First-principles data

Crystal	Case	Theory	Remark	Relative activation energy for vacancy hopping vs Cu (barrier difference less binding) [eV]
substitutional Re on the Cu site in amorphous Cu50Zr50	mean of the per-site values	r2SCAN	this method missed its lab check; a learned potential made the glass; some hops end in hardly any well; only 1 site gave a value; sites were chosen for an easy hop of the host's atom	-0.18